First-principles data

aqueous reaction HF + H2F2O2Si2 (SMILES F[Si]1(F)O[SiH2]O1) → SiF3(OSiH2OH), in pure water, 1 M undissociated molecules, continuum solvation only by r2SCAN-D4/SMD//B3LYP-D4 (remark: checked against only a few measurements; the continuum hydrates HF too weakly) => change in Gibbs energy on reaction at 25 °C -133.8 kJ/mol
reaction HF + SiH(GeH3)3 → SiF(GeH3)3 + H2 in aqueous solution, in pure water, 1 M undissociated molecules, continuum solvation only by ωB97M-V/SMD//B3LYP-D4 (remark: checked against only a few measurements; the continuum hydrates HF too weakly) => change in Gibbs energy on reaction at 25 °C -71.2 kJ/mol, ΔE_elec of reaction -66.2 kJ/mol
reaction HCl + GeH2(OH)(SiH3) → H2O + GeH2Cl(SiH3) in aqueous solution, in pure water, 1 M undissociated molecules, continuum solvation only by DLPNO-CCSD(T)/CBS//B3LYP-D4 plus ωB97M-V/SMD solvation (remark: checked against only a few measurements) => change in Gibbs energy on reaction at 25 °C -54.7 kJ/mol
reaction H2O + SiH(SiH3)2(SiH2OH) → SiH2(OH)2 + SiH2(SiH3)2 in aqueous solution, in pure water, 1 M undissociated molecules, continuum solvation only by ωB97M-V/C-PCM//B3LYP-D4 (remark: checked against only a few measurements) => change in Gibbs energy on reaction at 25 °C -113.9 kJ/mol